Simulation summary

| Compound | Symmetry | Theory | K$_0$ [GPa] |
|---|---|---|---|
| PtTiSi | Pnma | r2SCAN | 204 |
| CuPdAsO | P4/nmm | PBEsol | 98 |
| AlZnAgTi | Pmmm | PBEsol | 118 |
| AuCu$_3$N | Pm-3m | PET-OMAD-S (machine-learned potential) | 166 |
| Ba2TiTaO6 | Fm-3m | SevenNet-0 (machine-learned potential) | 154 |
| Mg$_2$Ba$_2$P$_2$O | I4/mmm | PBEsol | 46 |
| Au$_3$Zr | P6$_3$/mmc | EAM (force field) | 138 |
| Al$_2$ZnPtSr | I4mm | PBEsol | 76 |